Within HSE06 hybrid DFT, the (100) face of monoclinic Si1 Sn1 (No. 5) (8.5 Å film with H-terminated surfaces) is found to have a z_max − z_min of the non-H nuclei in the slab of 8.311 Å and a minimum pair distance r_min (H atoms omitted) of 2.341 Å. Within r2SCAN meta-GGA, the (10-10) surface of SnSiGe2 (P-3m1) (14.3 Å film, hydrogen-capped) is found to have a z_max − z_min of the non-H nuclei in the slab of 13.31 Å and a minimum pair distance r_min (H atoms omitted) of 2.334 Å. Within r2SCAN meta-GGA, the (100) surface of Ge (P43212) (5.9 Å film, hydrogen-capped) is found to have a z_max − z_min of the non-H nuclei in the slab of 5.002 Å and a minimum pair distance r_min (H atoms omitted) of 2.448 Å. The (001) face of tetragonal Ge1 Si4 (No. 141) (13.7 Å film with H-terminated surfaces) was studied in r2SCAN meta-GGA, where its z_max − z_min of the non-H nuclei in the slab equals 12.28 Å and its minimum pair distance r_min (H atoms omitted) equals 2.346 Å. The (110) face of monoclinic Ge3 Si1 (No. 11) (10.1 Å film with H-terminated surfaces) was studied in HSE06 hybrid DFT, where its z_max − z_min of the non-H nuclei in the slab equals 8.853 Å and its minimum pair distance r_min (H atoms omitted) equals 2.355 Å. Within r2SCAN meta-GGA, the (10-10) surface of SnGe (P63/mmc) (11.2 Å film, hydrogen-capped) is found to have a z_max − z_min of the non-H nuclei in the slab of 9.875 Å and a minimum pair distance r_min (H atoms omitted) of 2.444 Å. Within HSE06 hybrid DFT, the (001) face of orthorhombic Ge1 Si3 (No. 59) (16.4 Å film with H-terminated surfaces) is found to have a z_max − z_min of the non-H nuclei in the slab of 15.04 Å and a minimum pair distance r_min (H atoms omitted) of 2.344 Å. Within HSE06 hybrid DFT, the (110) face of tetragonal Ge1 Si1 Sn2 (No. 122) (8.6 Å film with H-terminated surfaces) is found to have a z_max − z_min of the non-H nuclei in the slab of 6.419 Å and a minimum pair distance r_min (H atoms omitted) of 2.583 Å. Within r2SCAN meta-GGA, the (100) face of tetragonal Ge3 Si1 Sn2 (No. 119) (6.3 Å film with H-terminated surfaces) is found to have a z_max − z_min of the non-H nuclei in the slab of 4.232 Å and a minimum pair distance r_min (H atoms omitted) of 2.384 Å. Within r2SCAN meta-GGA, the (110) surface of SnGe2 (Imma) (9.9 Å film, hydrogen-capped) is found to have a z_max − z_min of the non-H nuclei in the slab of 9.236 Å and a minimum pair distance r_min (H atoms omitted) of 2.442 Å. The (010) face of monoclinic Ge2 Si1 Sn3 (No. 8) (8.6 Å film with H-terminated surfaces) was studied in r2SCAN meta-GGA, where its z_max − z_min of the non-H nuclei in the slab equals 6.503 Å and its minimum pair distance r_min (H atoms omitted) equals 2.384 Å. The (110) surface of GeSi2 (I41/amd) (9.6 Å film, hydrogen-capped) was studied in HSE06 hybrid DFT, where its z_max − z_min of the non-H nuclei in the slab equals 8.257 Å and its minimum pair distance r_min (H atoms omitted) equals 2.338 Å. Within HSE06 hybrid DFT, the (010) face of monoclinic Ge1 Si1 (No. 11) (7.8 Å film with H-terminated surfaces) is found to have a z_max − z_min of the non-H nuclei in the slab of 5.977 Å and a minimum pair distance r_min (H atoms omitted) of 2.347 Å. The (0001) face of hexagonal tin (No. 194) (22.7 Å film with H-terminated surfaces) was studied in r2SCAN meta-GGA, where its z_max − z_min of the non-H nuclei in the slab equals 19.83 Å and its minimum pair distance r_min (H atoms omitted) equals 2.823 Å. The (010) face of orthorhombic Ge1 Si2 Sn1 (No. 42) (19.4 Å film with H-terminated surfaces) was studied in r2SCAN meta-GGA, where its z_max − z_min of the non-H nuclei in the slab equals 18.09 Å and its minimum pair distance r_min (H atoms omitted) equals 2.390 Å. Within HSE06 hybrid DFT, the (001) face of monoclinic silicon (No. 12) (12.5 Å film with H-terminated surfaces) is found to have a z_max − z_min of the non-H nuclei in the slab of 10.23 Å and a minimum pair distance r_min (H atoms omitted) of 2.333 Å. The (101) surface of Ge4Si (I41/amd) (11.8 Å film, hydrogen-capped) was studied in HSE06 hybrid DFT, where its z_max − z_min of the non-H nuclei in the slab equals 11.19 Å and its minimum pair distance r_min (H atoms omitted) equals 2.393 Å. Within r2SCAN meta-GGA, the (110) face of tetragonal Ge4 Sn1 (No. 88) (9.8 Å film with H-terminated surfaces) is found to have a z_max − z_min of the non-H nuclei in the slab of 8.968 Å and a minimum pair distance r_min (H atoms omitted) of 2.433 Å. The (111) face of diamond (carbon) (8.2 Å film with H-terminated surfaces) was studied in r2SCAN meta-GGA, where its z_max − z_min of the non-H nuclei in the slab equals 6.645 Å and its minimum pair distance r_min (H atoms omitted) equals 1.534 Å. Within r2SCAN meta-GGA, the (101) face of tetragonal Ge2 Si1 (No. 141) (7.7 Å film with H-terminated surfaces) is found to have a z_max − z_min of the non-H nuclei in the slab of 6.652 Å and a minimum pair distance r_min (H atoms omitted) of 2.385 Å. Within HSE06 hybrid DFT, the (001) surface of Ge5Si (C2/m) (10.2 Å film, hydrogen-capped) is found to have a z_max − z_min of the non-H nuclei in the slab of 8.870 Å and a minimum pair distance r_min (H atoms omitted) of 2.401 Å.